First-principles data

F-substituted AlN(0001) (1.0 N per nm² → 3 F each, F/Al_top = 3/4), lateral cell area of 1.00 nm² by r²SCAN+rVV10 (remark: a rebuilt layer, which a real surface needn't reach; the polar slab has an unscreened field) → Bader charge state (average net charge) of newly added F attached to 1 Al -0.88 e, r(F-Al), average bond length for added F atoms bonded to 1 Al 1.661 Å